{"formula": "wurtzite AlN", "sg": "P63mc", "case": "Sb on N's site, charge -1, spin 1/2, about Cs symmetry, nucleus: N with 4 Al at 1.86 to 1.92 Å, 1.92 Å from the atom with the most spin, mean of 2 alike", "xc": "r²SCAN on HSE06 geometries", "¹⁴N NQCC [MHz]": -1.06, "spin density integrated over the atom's Voronoi cell [electrons]": 0.057}